[DFT (r2SCAN)] orthorhombic CN4Si2 (Aea2, no. 41), Mn-on-Si substitution: distance between Mn and its nearest neighbor N in the -2 charge state = 1.99 Å, magnitude of the Mn displacement from its lattice site for defect charge -2 = 0.33 Å